DFT results

## ScMgRhGa in F-43m, #216
r²SCAN results
shear modulus μ: 39.9 GPa
modulus of elasticity: 106 GPa
Poisson's coefficient ν: 0.33
ρ_calc: 6.00 g cm⁻³
hydrostatic bulk modulus: 105 GPa
universal elastic anisotropy (A_U): 1.9

## Zr6CoSn2 in P-62m, #189
r²SCAN results
shear modulus μ: 59.7 GPa
modulus of elasticity: 153 GPa
Poisson's coefficient ν: 0.28
ρ_calc: 7.27 g cm⁻³
hydrostatic bulk modulus: 116 GPa
universal elastic anisotropy (A_U): 0.33

## Hf2Mn3Al in P63/mmc, #194
r²SCAN results
shear modulus μ: 88.9 GPa
modulus of elasticity: 204 GPa
Poisson's coefficient ν: 0.15
ρ_calc: 9.34 g cm⁻³
hydrostatic bulk modulus: 97.1 GPa
universal elastic anisotropy (A_U): 0.06

## Y5Co2Zn in I4/mcm, #140
r²SCAN results
shear modulus μ: 15.5 GPa
modulus of elasticity: 42.4 GPa
Poisson's coefficient ν: 0.37
ρ_calc: 5.42 g cm⁻³
hydrostatic bulk modulus: 52.0 GPa
universal elastic anisotropy (A_U): 1.6